Calculated properties

- B₃AlN₄ (P3m1), (11-20)-oriented surface, film 4.0 angstroms in thickness: DFT (LDA) ionization energy 5.53 eV
- Sc3AlN4 (I4/mmm), (100) surface, 11.0 Å film: DFT (PBEsol) ionization energy 3.67 eV
- ZrSn₂S₆, two-dimensional (2D) nanosheet: DFT (PBE) ionization energy 6.66 eV
- Ga3AsSb2 (Imm2), (010) surface, 19.0 Å film: DFT (r2SCAN) ionization energy 4.74 eV
- GeS₂ (germanium disulphide) (P4₂/nmc), two-dimensional (2D) nanosheet, number of layers: 2: PBE+D3 ionization energy 5.67 eV
- cotunnite-type lead difluoride, (001)-oriented surface, film 11.5 angstroms in thickness: HSE06@PBE ionization energy 7.34 eV
- gray tin (elemental tin), (110)-oriented surface, 9.4 Å thick hydrogen-passivated film: WC ionization energy 4.50 eV
- Al₂CTe (R3m), (11-20)-oriented surface, film 9.2 angstroms in thickness: HSE06@PBE ionization energy 4.91 eV